Computed values

HLE17 run on AlGa4AsN6 (space group R3, no. 146) finished: hole effective mass (harmonic mean over directions) = 1.621 m_e
BLYP run on beta-Li3N (space group P63/mmc), +3% shear strain between [11-20] and [1-100] finished: hole effective mass (harmonic mean over directions) = 1.019 m_e, ΔE vs. the undeformed cell = 0.809 meV/atom, shear component of the stress tensor = 0.865 GPa
PBEsol run on BiSr4Br5 (space group C2/m, no. 12) finished: hole effective mass (harmonic mean over directions) = 0.424 m_e, arithmetic mean of the Voigt and Reuss shear moduli = 8.32 GPa, E_Hill = 20.63 GPa, Poisson's ratio ν_H in the Hill approximation = 0.240, polycrystalline longitudinal elastic wave velocity v_l = 2.397 km s⁻¹
r²SCAN run on Ga2Se2Te (space group I41md, no. 109) finished: hole effective mass (harmonic mean over directions) = 0.484 m_e
SCAN run on AlHgCsP2 (space group C2/m, no. 12) (remark: doubtful) finished: hole effective mass (harmonic mean over directions) = 0.456 m_e
r²SCAN run on Zn3Pb2Te5 (space group R3m, no. 160), pressurized to 3 GPa finished: hole effective mass (harmonic mean over directions) = 0.372 m_e
r2SCAN+rVV10 run on C22H10Cl4N2 (space group P-1, no. 2), pressurized to 1.5 GPa (remark: doubtful) finished: hole effective mass (harmonic mean over directions) = 1.719 m_e
MN15-L run on β-acetonitrile (C2H3N) (space group Cmc21), at 1 GPa (remark: doubtful) finished: hole effective mass (harmonic mean over directions) = 1.624 m_e
r2SCAN+D3(BJ) run on GaSeBr7 (space group Pc) (remark: doubtful) finished: hole effective mass (harmonic mean over directions) = 3.061 m_e
HSE06 run on RbLi2BrCl2 (space group Immm) (remark: doubtful) finished: hole effective mass (harmonic mean over directions) = 1.503 m_e
OFR2 run on GaHgCsF6 (space group P312, no. 149) (remark: doubtful) finished: hole effective mass (harmonic mean over directions) = 7.449 m_e
r2SCAN+D3(BJ) run on C10H12As2O4 (space group P-1) (remark: doubtful) finished: hole effective mass (harmonic mean over directions) = 3.696 m_e
r²SCAN run on NaSb (space group P21/c, no. 14) finished: hole effective mass (harmonic mean over directions) = 0.764 m_e
r²SCAN run on LiZnCdGaSe4 (space group I-4), +2.25% biaxial strain in the (110) plane finished: hole effective mass (harmonic mean over directions) = 0.389 m_e, ΔE vs. the undeformed cell = 6.495 meV/atom, mean in-plane stress σ_∥ (positive = tensile) = 1.849 GPa
PBEsol run on Mn2Na3SbO6 (space group C2/m, no. 12) (remark: doubtful: the gap is so narrow that the bands may be inverted) finished: hole effective mass (harmonic mean over directions) = 3.984 m_e
r2SCAN+D3(BJ)-ATM run on chlorogermane (space group Cmc21, no. 36) (remark: doubtful) finished: hole effective mass (harmonic mean over directions) = 1.448 m_e